Calculated properties

Formula  Space group  Case  Theory  IP [eV]
AlLiH4  Cmmm  (100) facet  r²SCAN  6.4
CuSr2O2Cl2  I4/mmm  (001) facet  r²SCAN  5.6
body-centered orthorhombic BeH2  -  (110) facet  r²SCAN  7.7